Simulation summary

formula & symmetry & case & method & result \\
\hline
SrLa$_{5}$In$_{4}$ & P4/mmm, no. 123 & - & PBEsol & DOS within ~0.2 eV of E$_{F}$ 0.890 states/eV per atom; Hill-averaged shear modulus G$_{H}$ 16.14 GPa; Young's modulus (Voigt–Reuss–Hill average) 42.01 GPa; elastic stiffness constant C$_{11}$ 47.73 GPa; elastic stiffness constant C$_{12}$ 27.19 GPa; elastic stiffness constant C$_{13}$ 31.56 GPa \\
(10-10)-oriented Ta$_{2}$Co$_{3}$Sn surface & P6$_{3}$/mmc, no. 194 & film thickness 12.9 Å & r2SCAN+rVV10 & DOS within ~0.2 eV of E$_{F}$ 1.152 states/eV per atom \\